DFT results

ilmenite-type sodium manganese trichloride by DFT-LDA -> largest local magnetic moment (spin contribution) 4.603 Bohr magnetons
Cu5Co (space group P2/m) by PBEsol+DMFT -> highest long-lived on-site d-electron moment in the paramagnetic (PM) phase 1.259 Bohr magnetons, maximum equal-time d-shell moment 1.684 Bohr magnetons, quasiparticle mass enhancement 3.804